Simulation summary

When NO on the (100) surface of iridium is calculated with r2SCAN+rVV10//rev-vdW-DF2 (remark: the same calculation in rev-vdW-DF2 missed its lab check), the binding energy to the surface (negative if bound) is -2.65 eV and the reaction energy to form it from the gases NH₃, H₂O and H₂ is 1.81 eV. We ran LC-ωPBE-D3(BJ)/SMD//B3LYP-D4 on the aqueous cleavage of the Si-N bond of Si(SiH3)2(NH2)-NHSiH3 (a cluster model of silicon-rich nitride) by HF2⁻ (3 further explicit waters, etchant at 1 mol/L, associative path) (remark: this method missed its lab check; in ωB97M-V/SMD it lies below a neighboring minimum, so is no barrier from that side) and found that its ΔG_TS1 relative to the sum of the isolated reactants (Si–F bond making, T = 25 °C) is 32.2 kJ mol⁻¹ and its ΔG(separated reactants → H-transfer TS3) at 25 °C is 16.6 kJ mol⁻¹. We ran r2SCAN+rVV10 on rescaled rev-vdW-DF2 geometries on C adatoms on the stepped Rh(211) surface (carbon in the energetically favored site, area density 1.4 nm⁻²) (remark: the same calculation in rev-vdW-DF2 missed its lab check on pure metals; the slab may have a lower magnetic state) and found that its reaction energy ΔE for CH₄(g) + * → C* + 2 H₂(g) (negative if exothermic) is 1.01 eV. When an F atom (bonded to Mo; F-Mo 1.85 Å) of intact adsorbed MoF6 on bare Al(111) surface (areal coverage of 0.91 per square nanometer) is calculated with r2SCAN on r2SCAN+rVV10 geometries (remark: at best metastable, as a reacted form is lower), the Bader charge on F in the ground state is -0.59 e, the Bader atomic charge q(F) in the core-hole final state, hole charge counted is 0.02 e and the increase in the adsorbate's Bader electron population with the core hole (an overestimate of the charge transfer) is 0.84. We ran HSE06 on r2SCAN+rVV10 geometries on monoclinic (P21/c) HfO2 with Ca on 6.25% of the cation sites and Ta on 12.5% of the cation sites (stress-free, one quasi-random Hf26Ta4Ca2O64 cell) (remark: not checked against measurements) and found that its computed band gap (counting any defect levels) is 5.21 eV. When a C atom (bonded to 2 F and C, and to O of the surface) of intact adsorbed hexafluorobutadiene on pristine (1̄11) facet of m-HfO₂ (areal coverage of 0.76 per square nanometer) is calculated with PBEsol ΔSCF on r2SCAN+rVV10 geometries (remark: not checked against measurements; at best metastable, as a reacted form is lower), the ΔEB(C 1s) relative to C coordinated by 2 F and one C in C₄F₆ gas is 0.26 eV. We ran r2SCAN on HSE06 geometries on a tungsten substitutional on silicon in 3C-SiC in F4̄3m, cubic (3C polytype, charge +1, spin 1/2, about D2d symmetry, nucleus: Si with 4 C at 1.88 to 1.89 Å, 4.36 Å from the atom with the most spin, mean of 4 alike) (remark: the isotropic part lacks core polarization) and found that its Fermi-contact hyperfine coupling a for silicon-29 is -1.73 MHz and its ²⁹Si anisotropic HFCC A_aniso (A∥ = A_iso + 2A_aniso) is -0.20 MHz. When the aqueous cleavage of the Zn-O bond of Zn(OH)(H2O)2-OIn(OH)2(H2O) (a cluster model of an oxide of In, Ga, Zn or Sn, such as IGZO or ITO) by HF with H3O⁺ (explicit solvation by 3 extra waters, 1 molar etchant in preassociated form, bond from metal to entering group formed first) is calculated with ωB97M-V/C-PCM//B3LYP-D4 (remark: this method missed its lab check; includes the metal's uptake of water; the metal may hold too few waters; forms with a further bridge, which can be much lower, were left out), the Gibbs free energy of association of the separated reactants into the reactant complex at 25 °C is -130.8 kJ mol⁻¹, the ΔG_TS1 relative to the sum of the isolated reactants (Zn–F bond making, T = 25 °C) is -120.4 kJ mol⁻¹, the Gibbs free energy of the intermediate (bond intact, new non-water ligand on the metal) relative to the separated reactants at 25 °C is -142.3 kJ mol⁻¹, the ΔG(isolated reactants → transition state 2) for cleavage of the Zn–O bond at 25 °C is -104.6 kJ mol⁻¹ and the Gibbs free energy change from the separated reactants to the product complex at 25 °C is -116.0 kJ mol⁻¹. We ran binary-encounter-Bethe (BEB) theory on G0W0 levels//ωB97X-D3(BJ) on gaseous SnCl(NH2)2 (name: diamidochlorotin) (remark: not checked against measurements) and found that its electron-impact ionisation rate coefficient for Maxwellian electrons at kT = 2 eV is 5e-16 m³/s, its electron-impact ionisation rate coefficient for Maxwellian electrons at kT = 3 eV is 3.6e-15 m³/s, its electron-impact ionisation rate coefficient for Maxwellian electrons at kT = 5 eV is 2.2e-14 m³/s and its electron-impact ionisation rate coefficient for Maxwellian electrons at kT = 10 eV is 1e-13 m³/s. We ran r2SCAN ΔSCF on a random atom in amorphous In-Ga-Zn oxide (In:Ga:Zn = 3:2:1) (defect-free) (remark: not checked against measurements; a learned potential made the glass) and found that its mean In 3d core-level binding-energy shift over 16 sites (relative to the In mean in the defect-free film) is 0.05 eV, its lowest In 3d core-level shift among 16 sites, relative to the mean In 3d binding energy of the defect-free film is -0.51 eV, its In 3d BE shift vs. the defect-free film's In mean (highest of 16 sites) is 0.47 eV, its 1σ spread of the In 3d core-level binding-energy shift over 16 sites is 0.24 eV, its site-averaged In 3d CLS in 5-fold oxygen coordination (7 sites, site BE minus mean In BE in the defect-free film) is 0.17 eV and its site-averaged In 3d CLS in 6-fold oxygen coordination (8 sites, site BE minus mean In BE in the defect-free film) is -0.08 eV. We ran HSE06 on r2SCAN geometries on an O atom (bonded to 1 In, 1 Ga and 1 Zn; 2.99 Å from the defect) at an O vacancy holding one H (charge +1; as H on metal; the missing O was bonded to 1 In and 2 Zn; nearest metals Zn at 1.7 Å, Zn at 1.7 Å, Zn at 2.8 Å, In at 3.0 Å and In at 3.3 Å) in amorphous In-Ga-Zn-O (In:Ga:Zn = 1:1:4) (remark: such values missed their lab check; a learned potential made the glass; includes a lasting rearrangement of the glass) and found that its nuclear quadrupole coupling constant C_Q of ¹⁷O is 4.24 MHz. When CH₃ adsorbate on the Al-terminated (100) surface of RuAl precovered with 2.5 C₂H₅C₅H₄ per nm² (surface cell area 1.61 nm²) is calculated with rev-vdW-DF2 (remark: the layer rearranges into a higher form than its reference, and a lower one may exist; the search may have missed a lower arrangement of the layer), the minimum adsorbate–surface C–Al distance is 2.02 Å and the length of the C–H bond in the adsorbed state is 1.10 Å. We ran LAK on r2SCAN geometries on a Ga atom (bonded to 4 O; 3.01 Å from the defect) at interstitial H (charge +1; as a hydroxyl; nearest metals Ga at 2.4 Å, Ga at 2.5 Å, Ga at 3.0 Å, Ga at 3.1 Å and Ga at 3.2 Å) in amorphous form of Ga₂O₃ (remark: such values missed their lab check; a learned potential made the glass) and found that its quadrupole interaction constant C_Q of the ⁷¹Ga nucleus is -16.7 MHz. We ran binary-encounter-Bethe (BEB) theory on G0W0 levels//ωB97X-D3(BJ) on gaseous Si(nBu)Cl2 (name: butyldichlorosilicon) (remark: not checked against measurements) and found that its total ionisation cross section σ_ion for 10 eV electrons is 0.188 Å², its total ionisation cross section σ_ion for 12 eV electrons is 0.525 Å², its total ionisation cross section σ_ion for 15 eV electrons is 2.93 Å², its total ionisation cross section σ_ion for 20 eV electrons is 8.11 Å², its total ionisation cross section σ_ion for 30 eV electrons is 15.3 Å² and its total ionisation cross section σ_ion for 50 eV electrons is 20.8 Å². When MgAl2O4 in Fd-3m (spinel structure, in shear on (111) along [11-2], other stresses relaxed) is calculated with r²SCAN (remark: past the first instability in r2SCAN), the separation of the magnesium–oxygen neighbours most extended by the load when sheared to 35% strain is 2.073 Å, the separation of the magnesium–oxygen neighbours most extended by the load when sheared to 38.5% strain is 2.112 Å, the separation of the magnesium–oxygen neighbours most extended by the load when sheared to 42% strain is 2.156 Å, the separation of the magnesium–oxygen neighbours most extended by the load when sheared to 45.5% strain is 2.208 Å, the separation of the magnesium–oxygen neighbours most extended by the load when sheared to 49% strain is 2.305 Å and the separation of the magnesium–oxygen neighbours most extended by the load when sheared to 50.7% strain is 2.369 Å. We ran RPBE//r2SCAN+rVV10 on the etch step HF(g) → F (on 1 Zn) + H (on 1 S), with the surface's Zn-S parted (HF splitting its H-F bond, starting over Zn and S) on bare zinc-blende ZnS(110) (1.22 nm² cell) (remark: not checked against measurements; the product is barely a minimum) and found that its energy barrier for the back reaction is 0.01 eV.